[r2SCAN on HSE06 geometries] hexagonal gallium nitride, H in an interstitial position neighboring Ca substituting for Ga (H_{i}–Ca_{Ga}), charge +1, spin 1/2, about C1 symmetry, nucleus: Ca with 4 N at 2.20 to 2.28 Å, part of the defect, 2.28 Å from the atom with the most spin (remark: the isotropic part lacks core polarization): ⁴³Ca Fermi contact coupling = -6.58 MHz, anisotropic ⁴³Ca hyperfine constant b (A∥ = a + 2b) = -3.98 MHz
[DD-PBE0 on HSE06 geometries] 2H-aluminum nitride, N vacancy neighboring Ca substituting for Al (V_{N}–Ca_{Al}), charge -1, spin 1/2, about C1 symmetry, nucleus: Ca with 4 N at 2.20 to 2.95 Å, part of the defect, 2.94 Å from the atom with the most spin (remark: the isotropic part lacks core polarization): ⁴³Ca Fermi contact coupling = -2.14 MHz, anisotropic ⁴³Ca hyperfine constant b (A∥ = a + 2b) = -3.15 MHz
[PBEsol on HSE06 geometries] monoclinic HfO2 (P21/c), Ca on Hf's site next to Sn on Hf's site, charge -1, spin 1/2, about C1 symmetry, nucleus: Ca with 7 O at 2.19 to 2.44 Å, part of the defect, 2.44 Å from the atom with the most spin (remark: this charge is never the stable one; the isotropic part lacks core polarization): ⁴³Ca Fermi contact coupling = -5.11 MHz, anisotropic ⁴³Ca hyperfine constant b (A∥ = a + 2b) = -1.55 MHz